{"formula": "a-InGaZnO₄ surface at a coverage of 6.9 OH/nm²", "case": "band of the wag of CH2 bonded to C and N (mixed with the umbrella of CH3 bonded to C; 2 modes per cell) at the reacting site before the step O-H* + O-SiH2(NEt2)* → (O)2SiH2* + HNEt2 (earlier: SiH2(NEt2)2 binds at O-H and loses NEt2 as HNEt2), in-plane cell area of 1.2 nm²", "xc": "r²SCAN+rVV10", "remark": "such values missed their lab check in r2SCAN+rVV10; one small patch, and a learned potential made the glass", "harmonic wavenumber (intensity-weighted mean) [cm-1]": 1397, "harmonic wavenumber with D in place of H [cm-1]": 1215}
{"formula": "alpha-quartz SiO₂", "sg": "P3₂21", "case": "complex of S on the O site and Sn on the Si site, M_tot = 1 μ_B at q = +3, M_tot = 0 μ_B at q = +2, metastable state at q = +3", "xc": "DD-r²SCAN", "remark": "it has rearranged away from the named sites; one charge is never the lowest (negative U); an unsure charge correction; such barriers missed their lab check, and real ones can be far lower", "classical capture barrier from the configuration-coordinate curves (hole capture at charge +2) [eV]": 0.05, "Marcus capture barrier (hole capture at charge +2) [eV]": 0.04}
{"formula": "NH₂/NH-terminated β-Si₃N₄(0001) (6.0 NH₂ nm⁻², 6.0 NH nm⁻²)", "case": "band of the Si-N stretch of NH2 bonded to Si (one mode per cell) at the reacting site before the step N-Hf(NH2)(NMe2)2* + NH3 → N-Hf(NH2)2(NMe2)* + HNMe2 (earlier: Hf(NMe2)4 binds at N-H and loses NMe2 as HNMe2, then NH3 replaces the grafted group's NMe2 with NH2, releasing HNMe2), in-plane cell area of 1.5 nm²", "xc": "DFT (PBEsol)", "remark": "not checked against measurements; rough, from few k-points", "infrared intensity (per cell, summed over both in-plane directions) [km/mol]": 140}
{"formula": "Cu", "sg": "Fm-3m", "case": "atomic boron adsorbed on the (111) surface, unreconstructed, B step (close-packed, triangular microfacet), vicinal (332), terrace width 11.7 Å, 1 B per 7.6 Å of step, B in a mid-terrace hcp hollow bonded to 3 terrace Cu", "xc": "RPBE on rescaled PBEsol geometries", "remark": "not checked against measurements", "energy relative to its best terrace site [eV]": 0.05}
{"formula": "(CH₃)₃CNH₂ on the hfac-covered Ru(0001) surface (1.3 hfac nm⁻²)", "case": "1.59 nm² cell, hfac: hexafluoroacetylacetonate", "xc": "r²SCAN+rVV10//rev-vdW-DF2", "remark": "the same calculation in rev-vdW-DF2 missed its lab check on clean surfaces", "adsorption energy (negative if bound) [eV]": -2.30}
{"formula": "amorphous In-Ga-Zn-O (In:Ga:Zn = 5:1:3)", "case": "96 O atoms, defect-free, melt-quenched sample 5", "xc": "DFT (r2SCAN)", "remark": "not checked against measurements; a learned potential made the glass", "standard deviation over atoms of the initial-state O 1s shift [eV]": 0.36, "lowest initial-state O 1s binding-energy shift (relative to their mean) [eV]": -1.07, "highest initial-state O 1s binding-energy shift (relative to their mean) [eV]": 0.98}
{"formula": "thermal ALD of Mo on Mo(111) from MoO2(acac)2, then O3", "case": "doses: 10 Pa for 2 s then 100 Pa for 10 s, with 5 s purges, acac: acetylacetonate", "xc": "a mean-field microkinetic model on rev-vdW-DF2 (worse than guessing on published processes)", "remark": "this model missed its lab check; the precursor already loosens a ligand as it lands; the model has no sink for the precursor's carbon, so any that stays limits growth; saturation is unsure, as dense layers rebuild the surface; no growth of Mo, with solid C favoured; that may be false, as this functional puts deposition too far uphill", "net Mo growth per cycle (200 °C) [atoms/nm²]": 0.00, "net Mo growth per cycle (300 °C) [atoms/nm²]": 0.00, "net Mo growth per cycle (400 °C) [atoms/nm²]": -0.0063}
{"formula": "W₂C", "sg": "P-31m", "case": "V_W–Cl complex, Cl environment: 3 W + 5 C, off-lattice host C", "xc": "r²SCAN+rVV10 on rescaled r²SCAN geometries", "remark": "not checked against measurements", "binding energy of interstitial Cl to the vacancy (positive if they attract, without zero-point energy) [eV]": 3.91, "binding energy of interstitial Cl to the vacancy (positive if they attract, with zero-point energy from r2SCAN) [eV]": 3.90}
{"formula": "the gas-phase protolysis Pt(CH3)3Cp + N2H4 → Pt(NH2NH)(CH3)3 + CpH", "xc": "PBE0-D3(BJ)//ωB97X-D3(BJ)", "remark": "the same calculation in ωB97M-V missed its lab check on activation energies; the saddle lies below the separated products", "activation enthalpy at 298 K (from separated reactants, singlet path) [kJ/mol]": 73.9}
{"formula": "4H-SiC", "case": "complex of Ti on the Si site and interstitial F, 4H polytype, charge 0, spin 1/2, on the quasi-cubic site of Si, about Cs symmetry, nucleus: C with 4 Si at 1.91 to 1.99 Å and 1 Ti at 2.20 Å, 2.2 Å from the atom with the most spin", "xc": "PBEsol on HSE06 geometries", "remark": "this charge is never the stable one", "isotropic ¹³C hyperfine coupling a [MHz]": -8.09, "axial ¹³C hyperfine coupling b (A∥ = a + 2b) [MHz]": 3.68, "net spin on the atom (in its Voronoi cell) [electrons]": 0.056}
{"formula": "amorphous In-Ga-Zn-O (In:Ga:Zn = 1:1:4)", "case": "H atom (of a hydroxyl; nearest O at 1.002 and 1.59 Å; its O has Zn at 2.04 Å (which has 5 O), Zn at 2.04 Å (4 O), Zn at 2.09 Å (4 O)) at interstitial H (charge -1; as a hydroxyl; nearest metals Zn at 2.3 Å, Zn at 2.5 Å, Zn at 2.5 Å, Zn at 2.6 Å and Ga at 2.9 Å)", "xc": "LAK on r²SCAN geometries", "remark": "such values missed their lab check, which had only other elements; a learned potential made the glass; it may ionize in a larger cell; metals trap two of the electrons, and in HSE06 such forms are almost never as stable as charge +1; includes a lasting rearrangement of the glass", "quadrupole coupling C_Q of ²H [MHz]": 0.182, "field-gradient asymmetry η": 0.06}
{"formula": "amorphous In-Ga-Zn oxide (In:Ga:Zn = 3:1:1)", "case": "O atom (bonded to 1 In, 1 Ga and 2 Zn; 3.14 Å from the defect) at interstitial H (charge -1; as H on metal; nearest metals Zn at 1.6 Å, Ga at 1.8 Å, In at 3.1 Å, In at 3.3 Å and In at 3.3 Å)", "xc": "HSE06 on r²SCAN geometries", "remark": "such values missed their lab check; a learned potential made the glass; usually not the lowest form at this charge", "quadrupole coupling C_Q of ¹⁷O [MHz]": -2.49}
{"formula": "gas-phase dissociative electron attachment e⁻ + PdCp(OH) → Pd(OH) + Cp⁻", "xc": "CCSD(T)//ωB97X-D3(BJ)", "remark": "not checked against measurements; a ground state's spin is unsure", "thermochemical threshold energy at 0 K [eV]": 0.62}
{"formula": "Ga-Zn-O in the amorphous phase (Ga:Zn at. ratio 5:1)", "case": "Ga atom (bonded to 4 O; 3.44 Å from the defect) at interstitial H (charge +1; as a hydroxyl; nearest metals Ga at 2.4 Å, Ga at 2.5 Å, Ga at 2.7 Å, Ga at 3.1 Å and Ga at 3.4 Å)", "xc": "HSE06 on r²SCAN geometries", "remark": "such values missed their lab check; a learned potential made the glass; includes a lasting rearrangement of the glass", "quadrupole coupling C_Q of ⁷¹Ga [MHz]": 8.5}
{"formula": "the reactant complex of the gas-phase protolysis RhF6 + CH3OH → Rh(CH3O)F5 + HF", "case": "quartet", "xc": "r²SCAN-D4//ωB97X-D3(BJ)", "remark": "not checked against measurements", "enthalpy at 298 K relative to the separated reactants [kJ/mol]": -68.7}
{"formula": "monolayer PtSe2 on a polar monolayer of α-In2Se3-type In2Te3", "case": "2×2 on √3×√3 cells, rotated by 30°, the polar layer strained to fit, the polar layer's dipole away from PtSe2, which lies on its sixfold side", "xc": "optB86b-vdW", "remark": "not checked against measurements", "valence band maximum relative to the vacuum above [eV]": -5.639, "conduction band minimum relative to the vacuum above [eV]": -5.061}